| crystal | space group | system | theory | remark | result |
|---|---|---|---|---|---|
| copper(I) hexafluoroantimonate | No. 163 | point defect Ni_Cu, 1 in 6 | PBEsol | - | N(E) within ~0.4 eV of E_F 0.234 states/eV per atom; near-E_F spin polarization -28.40 %; net spin magnetization integrated over the cell 1.849 μ_B; largest atomic spin magnetic moment 1.543 μ_B |
| BeZnSiGeAs4 | I-4 | - | r2SCAN | - | volume 20.7 Å3/atom |
| Ni3Sn2Sb2 (010) | No. 8 | 4.0 Å film | PBEsol+DMFT | - | maximum PM-phase persistent d-shell moment 0.064 μ_B; max. d-shell μ_inst 0.971 μ_B; mass enhancement factor 1.241 |
| Pt2B | No. 194 | point defect Mg_Pt, 1 in 16 | MS0 | - | energy of substitution -1.36 eV |
| K2MnSe2 | No. 72 | point defect H_i (q = 0), 30-atom cell | r2SCAN | not the ground state | net spin magnetization integrated over the cell 29 μ_B; largest atomic spin magnetic moment 4.420 μ_B |
| Ti5In (010) | No. 38 | 4.4 Å film | LDA | - | N(E) within ~0.2 eV of E_F 1.722 states/eV per atom |
| ordered Hf0.5Zr0.5SeTe | No. 156 | point defect V_Zr (q = 0) (site 1 of 2), 48-atom cell | HISS | doubtful: the cell, or its vacuum, may be too small for this result | N(E) within ~0.4 eV of E_F 0.092 states/eV per atom |
| AuAsTe | No. 12 | - | r2SCAN | - | shortest interatomic distance d_min 2.490 Å |
| Co2Ni3Si10 | No. 139 | point defect Ge_Si (site 1 of 3), 10% Ge | HSE06 | - | N(E) within ~0.4 eV of E_F 0.135 states/eV per atom |
| Ba2CoZnN | P4/mmm | - | r2SCAN+rVV10 | - | N(E) within ~0.4 eV of E_F 0.595 states/eV per atom |
| triclinic CaGe2O5 | - | point defect Ir_Ge (site 3 of 3), 1 in 8 | CAM-B3LYP | - | calculated largest gap near E_F 5.622 eV; calculated HOMO-LUMO gap 5.622 eV; net spin magnetization integrated over the cell 1 μ_B; largest atomic spin magnetic moment 0.464 μ_B |
| Hf2MoPtSi2 | No. 31 | point defect Zr_Hf (9-fold site), 1 in 8 | HSE06 | - | N(E) within ~0.4 eV of E_F 0.373 states/eV per atom |
| MgLa2PtO6 (010) | No. 14 | 11.3 Å film | r2SCAN+D3(BJ)-ATM | - | ionization energy 5.36 eV |
| Rh2NiGe | Fm-3m | (110) surface, 8.3 Å film | vdW-DF-C09 | - | E_vac − E_F 4.84 eV |
| cryolite-type sodium hexafluoroscandate (001) | - | 4.1 Å film | LDA | - | ionization energy 7.12 eV |
| Ag2HgGeS2Se2 (110) | No. 42 | 8.6 Å film | PBEsol | - | ionization energy 5.72 eV |
| Ga3AlNP3 | No. 25 | point defect In_Ga (site 3 of 3), 1 in 12 | r2SCAN | - | energy of substitution 0.73 eV |
| ordered AgBTe0.25S0.25Se1.5 | No. 1 | - | HSE06 | doubtful: it includes the strain energy of another functional's geometry | ΔH_mix relative to Ag2B2SSe3 (P1) and Ag2B2TeSe3 (P1) -1.507 meV per atom |
| Ta2CdBr6 | C2/m | - | r2SCAN+D3(BJ) | - | calculated VBM–CBM gap 0.00 eV |
| BiSbSe2Te | No. 11 | - | LAK | doubtful | hole eff. mass (directional harmonic avg.) 0.537 m₀ |
| Co11Pb5 | No. 221 | - | HSE06 | - | calculated VBM–CBM gap 0.00 eV |
| Ta4Ru5Zn | No. 123 | - | PET-OMat-S (machine-learned potential) | - | lowest ω_opt(Γ) (< 0 if imaginary) 47.99 1/cm |
| Sc6IrO12 | R-3 | neutral O vacancy (3-fold site), 38-atom cell, from the pure elements | r2SCAN+rVV10 | - | E_f 2.91 eV |
| Ba2ZrFeO6 | I4/mmm | neutral N interstitial, 30-atom cell, from the pure elements | PBEsol | doubtful: the cell isn't fully relaxed | E_f 5.80 eV |
| ordered RuCl2.5I0.5 | No. 38 | point defect Pt_Ru, 1 in 8 | rev-vdW-DF2 | - | N(E) within ~0.4 eV of E_F 0.633 states/eV per atom |
| KCeSiS4 | No. 11 | point defect N_S (site 2 of 3), 6.25% N | PBEsol+SOC | doubtful: the moment doesn't fit the electron count, so bands are partly filled on this k-mesh | net spin magnetization integrated over the cell 2.743 μ_B; largest atomic spin magnetic moment 0.787 μ_B; maximum magnitude of the site-projected orbital moment 0.707 μ_B |
| Y2ScAg (110) | No. 123 | 9.9 Å film | r2SCAN | - | surface formation energy 0.97 J m⁻² |
| Cu3Al | Pmmn | Mg substituting for Al, 1 in 8 | HSE06 | - | N(E) within ~0.4 eV of E_F 0.254 states/eV per atom |
| CrRu5Al4 | No. 123 | - | AM05 | doubtful: it includes the strain energy of another functional's geometry | ΔH_f -0.47 eV atom⁻¹ |
| La2Co2Si | No. 166 | - | r2SCAN | - | N(E) within ~0.4 eV of E_F 0.967 states/eV per atom |
| ordered ScSe0.5S0.5 (11-20) | No. 194 | 3.7 Å film | HSE06 | doubtful: it includes the strain energy of another functional's geometry | surface formation energy 0.78 J m⁻² |
| Ru3Co7Cu4 | No. 156 | - | OFR2 | - | N(E) within ~0.4 eV of E_F 0.897 states/eV per atom; near-E_F spin polarization -33.04 %; largest atomic spin magnetic moment 1.717 μ_B |